First-principles data

Q: What does r2SCAN+rVV10 give for the ligand transfer Cl* + Hacac → acac* + HCl, which hands acac to a top Mg atom (originally bonded to 5 Cl) on (10-14) surface of MgCl$_2$ (cell area 1.56 nm²)?
A: The product-state length of the new O-Mg bond is 2.13 Å.

Task: estimate the r2SCAN + T-matrix and Boltzmann transport result for the O vacancy in IGZO (space group No. 160) (orientationally averaged, ordered configuration, Ga3Zn1-coordinated O site, defect charge +2, 1×10²⁰ defects per cm³, scattering by free carriers not included) (remark: this method missed its lab check on dopants that give free carriers; the defect's scattering is probably a little low; the change in the bonds probably reaches beyond the atoms calculated; the real, disordered material conducts heat much less well; a lower structure may have been missed; this charge state may not be the stable one).
Answer: κ$_L$ (300 K, boundary MFP 20 nm) 4.74 W m-1 K-1, κ$_L$ (300 K, boundary MFP 100 nm) 8.02 W m-1 K-1 and κ$_L$ (300 K, boundary MFP 1000 nm) 13.5 W m-1 K-1

Q: What does r2SCAN with HSE06 band edges give for C on N's site in InAl7N8 (space group Cm) (an ordered alloy, on the 2a site with 4 Al neighbours at a mean 1.92 Å, with the pure elements as reservoirs) (remark: not checked against measurements)?
A: The defect formation enthalpy with the Fermi energy at midgap is 4.15 eV and the stable charge state q at midgap E$_F$ is -1 e.

Task: estimate the RPBE result for gallium sesquioxide (space group No. 12) (monoclinic β-Ga₂O₃ type, a > c > b, β = 104°, under uniaxial compressive stress along [010]).
Answer: true stress in compression at 0.8% strain 1.88 GPa, true stress in compression at 2% strain 4.96 GPa, true stress in compression at 4% strain 10.5 GPa, true stress in compression at 6% strain 16.7 GPa, true stress in compression at 8% strain 23.5 GPa and true stress in compression at 10% strain 31.0 GPa

Task: estimate the PBEsol + Boltzmann transport with a constant mean free path result for CsCl-type RhMg (space group No. 221) (at the r2SCAN equilibrium geometry) (remark: the same calculation in r2SCAN missed its lab check).
Answer: low-field ordinary Hall constant at 295 K (positive if hole-like) 1.04 ×10⁻¹⁰ m³/C

Task: estimate the one-shot HSE06 on r2SCAN+rVV10 orbitals and geometries result for a free-standing (-111) film of 5 cation layers cut from monoclinic (P21/c) HfO2 (with 2 × (O replaced by 2 F) on each face per 44 Å² cell) (remark: not checked against measurements; the k-mesh can miss a band edge).
Answer: average ionization potential of the two surfaces 9.10 eV, χ (mean of both faces) 3.20 eV and calculated VBM–CBM gap (counting any surface states) 5.89 eV

Task: estimate the PBE0-D3(BJ)//ωB97X-D3(BJ) result for the gas-phase RhF$_6$ + SiH$_2$Cl$_2$ ligand-exchange product complex before dissociation into RhClF$_5$ and SiH$_2$ClF (total spin 3/2) (remark: not checked against measurements).
Answer: H − H(separated reactants) at 298 K -157.6 kJ/mol

Task: estimate the ωB97M-V//ωB97X-D3(BJ) result for gaseous Rh(NH3) (name: amminerhodium) (remark: not checked against measurements).
Answer: vertical IP 5.99 eV and adiabatic ionisation potential (AIP) 6.00 eV

Q: What does RPBE//rev-vdW-DF2 give for AlHCl$_2$ adsorbed on the (110) facet of Al$_3$Ta with Al as the terminating layer (remark: the same calculation in rev-vdW-DF2 missed its lab check)?
A: The ΔE$_{ads}$ (negative for stable adsorption) is -1.50 eV and the energy of formation from Al(s), HCl(g) and H$_2$(g) is -3.12 eV.

Task: estimate the dielectric-dependent range-separated hybrid r2SCAN result for free-standing single layer of 1T-ZrS$_2$ with one Zr atom missing (remark: one charge is never the lowest in HSE06 (negative U); such values missed their lab check).
Answer: (1+/2+) defect level above the top of the valence band 0.98 eV, (1+/2+) defect level below the bottom of the conduction band 1.88 eV, ε(+2/+1) − E$_{vac}$ -6.53 eV, (0/1+) defect level above the top of the valence band 0.60 eV, (0/1+) defect level below the bottom of the conduction band 2.26 eV and ε(+1/0) − E$_{vac}$ -6.91 eV

Q: What does HSE06-D3(BJ)//r2SCAN+rVV10 give for the etch step (*O)3Si(OH) + HF(g) + HF(g) → (*O)3SiF + HF(g) + H2O(g) (HF replacing OH, with a second HF as the proton's relay) on a-SiO$_2$ (1.4 free OH nm⁻²) (reacting Si initially has O nearest neighbors at 1.62, 1.63, 1.65 and 1.66 Å and loses its bond to the one at 1.62 Å, 1.45 nm² cell) (remark: one patch of a glass that a learned potential made; one site of one small amorphous model; the surface is metastable, as it has a lower form)?
A: The calculated thin-slab energy gap before the reaction step, taking surface states into account is 6.89 eV, the E$_{HOMO}$ (slab, before reaction, vs. vacuum) is -8.95 eV, the lowest unoccupied level of the slab relative to the vacuum level before reaction is -2.05 eV, the calculated thin-slab band gap including surface states after the reaction step and removal of any gaseous product is 6.88 eV, the E$_{HOMO}$ − E$_{vac}$ of the slab (after the step, any gaseous product desorbed) is -9.01 eV and the E$_{LUMO}$ − E$_{vac}$ of the slab (after the step, any gaseous product desorbed) is -2.13 eV.

Q: What does r2SCAN-D4//ωB97X-D3(BJ) give for the gas-phase dissociative electron attachment e⁻ + RuI(CO)4 → RuI(CO)3⁻ + CO (remark: not checked against measurements)?
A: The thermodynamic threshold (T = 0 K) is -1.63 eV.